Calculated properties

When Nb3VFe4Sb4 (space group P-43m) is calculated with DFT-PBEsol, the compression modulus is 181 GPa.
When KInSi2O6 (space group C2/c) is calculated with DFT-PBEsol, the compression modulus is 107 GPa.
When CaAg5 (space group P6/mmm) is calculated with PET-OMAD-S (machine-learned potential), the compression modulus is 79 GPa.
When CaRhPtO6 (space group P312) is calculated with PET-OMat-S (machine-learned potential), the compression modulus is 92 GPa.
We ran PET-OMat-S (machine-learned potential) on Ti2CuSn (space group P4/mmm) and found that its compression modulus is 111 GPa.
When NbIrCoAl (space group F-43m) is calculated with PET-OMat-S (machine-learned potential), the compression modulus is 207 GPa.
When TaRh5 (space group Cmmm) is calculated with MACE-MPA-0 (machine-learned potential), the compression modulus is 272 GPa.
When Ca6MgCd3In2 (space group I4mm) is calculated with DFT-PBEsol, the compression modulus is 35 GPa.
When HfTiCu4In2 (space group P4/mmm) is calculated with PET-OMat-S (machine-learned potential), the compression modulus is 117 GPa.
When Ba2ZrSnO6 (space group Fm-3m) is calculated with PET-OMAD-S (machine-learned potential), the compression modulus is 152 GPa.
We ran DFT-PBEsol on WRuAg2 (space group Ama2) and found that its compression modulus is 155 GPa.
We ran DFT-PBEsol on Ag2PAsO6 (space group P-1) and found that its compression modulus is 86 GPa.
When PbCdSTe (space group R3m) is calculated with DFT-PBEsol, the compression modulus is 25 GPa.
We ran DFT-PBEsol on Ru2Co2Ni (space group P2/m) and found that its compression modulus is 261 GPa.
We ran DFT-PBEsol on AgSnBi (space group F-43m) and found that its compression modulus is 65 GPa.
We ran PET-OMAD-S (machine-learned potential) on Al4P2BiSb (space group P-4m2) and found that its compression modulus is 61 GPa.
We ran Stillinger-Weber (force field) on HgZn4STe4 (space group I-4) and found that its compression modulus is 68 GPa.
We ran SevenNet-0 (machine-learned potential) on Nb8Cr (space group I4/mmm) and found that its compression modulus is 172 GPa.
We ran DFT-PBEsol on Y2RhAgAl4 (space group Amm2) and found that its compression modulus is 97 GPa.
We ran PET-OMAD-S (machine-learned potential) on TiMoGe (space group Pmmn) and found that its compression modulus is 166 GPa.
When Na4AuBr3 (space group Cmmm) is calculated with PET-OMAD-S (machine-learned potential), the compression modulus is 20 GPa.
When CoNiPd (space group Imm2) is calculated with EAM (force field), the compression modulus is 163 GPa.
When SrTaNO2 (space group I4cm) is calculated with DFT-HSE06, the compression modulus is 141 GPa.
When K2AgRhH6 (space group P-3m1) is calculated with DFT-PBEsol, the compression modulus is 24 GPa.